Simulation summary

Calculations on Pt₂Al₃ [P3̄m1] with optB86b-vdW yield a calculated band gap of 0.00 eV.
With HSE06@PBE, we obtain for LaYAl₂O₆ [R32] (-1% uniaxial strain parallel to [0001]) a calculated band gap of 6.66 eV.
Calculations on Au₂ZnSnTe₄ [I4̄2m] (+2.25% shear, axes [110] and [001]) with r2SCAN yield a calculated band gap of 0.00 eV.
With PBEsol, we obtain for ordered PbZr₀.₅Ti₀.₅O₃ [R3m] (biaxially strained by +1% in the (0001) plane, cell otherwise fixed) a calculated band gap of 2.66 eV.
Calculations on Ga2Al3As3Sb2 [R3m] with LDA yield a calculated band gap of 0.00 eV.
With AM05, we obtain for YZnSn [Ima2] a calculated band gap of 0.00 eV.
Calculations on Zr4Pt3NiGe4 [R3m] with SCAN yield a calculated band gap of 1.08 eV.
With HSE06@PBE, we obtain for ordered K₀.₅Li₀.₅AuS [Amm2] (+1.6% (001) biaxial strain) a calculated band gap of 2.75 eV.